First-principles data

CH3CHNCH3 adsorbed on Ni/Si-terminated NiSi(010) (axes b < a < c) / RPBE//rev-vdW-DF2 (remark: the same calculation in rev-vdW-DF2 missed its lab check on binding energies) / harmonic free energy of adsorption at 10 Pa and 200 °C 0.38 eV / harmonic free energy of adsorption at 10 Pa and 300 °C 0.67 eV / harmonic free energy of adsorption at 10 Pa and 400 °C 0.96 eV
Al(CH3)F2 on Rh(100) / optB88-vdW//rev-vdW-DF2 (remark: the same calculation in rev-vdW-DF2 missed its lab check on binding energies; some starts fell apart, so it may be short-lived) / harmonic free energy of adsorption at 10 Pa and 200 °C -0.08 eV / harmonic free energy of adsorption at 10 Pa and 300 °C 0.17 eV / harmonic free energy of adsorption at 10 Pa and 400 °C 0.41 eV
SiI4 adsorbed on Si-terminated HfSi(210) (axes b < c < a) / rev-vdW-DF2 (remark: this method missed its lab check on binding energies; an adsorbate has partly split; a pose with a barely broken bond is lower; some starts fell apart, so it may be short-lived) / harmonic free energy of adsorption at 10 Pa and 200 °C -2.20 eV / harmonic free energy of adsorption at 10 Pa and 300 °C -1.95 eV / harmonic free energy of adsorption at 10 Pa and 400 °C -1.70 eV
CF3CHCHC(CF3)O adsorbed on the Al/Cu-terminated (101) surface of θ-CuAl2 / rev-vdW-DF2 (remark: this method missed its lab check on binding energies; the surface itself rearranges) / harmonic free energy of adsorption at 10 Pa and 200 °C -0.76 eV / harmonic free energy of adsorption at 10 Pa and 300 °C -0.45 eV / harmonic free energy of adsorption at 10 Pa and 400 °C -0.15 eV
SiHF3* on Si-terminated ZrSi2(021) (c < a < b) / r2SCAN+rVV10//rev-vdW-DF2 (remark: the same calculation in rev-vdW-DF2 missed its lab check on binding energies) / harmonic free energy of adsorption at 10 Pa and 200 °C 0.85 eV / harmonic free energy of adsorption at 10 Pa and 300 °C 1.06 eV / harmonic free energy of adsorption at 10 Pa and 400 °C 1.27 eV
TiCpCl3 adsorbed on Si/Ti-terminated Ti5Si3(0001) / RPBE//rev-vdW-DF2 (remark: the same calculation in rev-vdW-DF2 missed its lab check on binding energies; the program warned about an electronic state) / harmonic free energy of adsorption at 10 Pa and 200 °C 0.41 eV / harmonic free energy of adsorption at 10 Pa and 300 °C 0.70 eV / harmonic free energy of adsorption at 10 Pa and 400 °C 0.99 eV
adsorbed CH3CH2CH2CH3 on Al-terminated Ni2Al3(10-11) / rev-vdW-DF2 (remark: this method missed its lab check on binding energies) / harmonic free energy of adsorption at 10 Pa and 200 °C 0.69 eV / harmonic free energy of adsorption at 10 Pa and 300 °C 0.91 eV / harmonic free energy of adsorption at 10 Pa and 400 °C 1.12 eV
Al(C2H5)Cl2 adsorbed on Al-terminated D023-ZrAl3(110) / r2SCAN+rVV10//rev-vdW-DF2 (remark: the same calculation in rev-vdW-DF2 missed its lab check on binding energies) / harmonic free energy of adsorption at 10 Pa and 200 °C -0.75 eV / harmonic free energy of adsorption at 10 Pa and 300 °C -0.48 eV / harmonic free energy of adsorption at 10 Pa and 400 °C -0.21 eV
Co(EtCp)2 adsorbed on Co/Si-terminated CoSi2(110) / rev-vdW-DF2 (remark: this method missed its lab check on binding energies) / harmonic free energy of adsorption at 10 Pa and 200 °C -0.20 eV / harmonic free energy of adsorption at 10 Pa and 300 °C 0.11 eV / harmonic free energy of adsorption at 10 Pa and 400 °C 0.41 eV
CH3Br adsorbed on the (110) facet of tetragonal-phase MoSi2 terminated by molybdenum and silicon / r2SCAN+rVV10//rev-vdW-DF2 (remark: the same calculation in rev-vdW-DF2 missed its lab check on binding energies) / harmonic free energy of adsorption at 10 Pa and 200 °C 0.25 eV / harmonic free energy of adsorption at 10 Pa and 300 °C 0.47 eV / harmonic free energy of adsorption at 10 Pa and 400 °C 0.68 eV
adsorbed CH3CH(CH3)NCHCH3 on Al-terminated NiAl(100) / r2SCAN+rVV10//rev-vdW-DF2 (remark: the same calculation in rev-vdW-DF2 missed its lab check on binding energies) / harmonic free energy of adsorption at 10 Pa and 200 °C -1.17 eV / harmonic free energy of adsorption at 10 Pa and 300 °C -0.87 eV / harmonic free energy of adsorption at 10 Pa and 400 °C -0.58 eV
N(CH3)3 adsorbed on Al/Ru-terminated RuAl(110) / r2SCAN+rVV10//rev-vdW-DF2 (remark: the same calculation in rev-vdW-DF2 missed its lab check on binding energies; the slab's lower magnetic state isn't used) / harmonic free energy of adsorption at 10 Pa and 200 °C 0.05 eV / harmonic free energy of adsorption at 10 Pa and 300 °C 0.30 eV / harmonic free energy of adsorption at 10 Pa and 400 °C 0.55 eV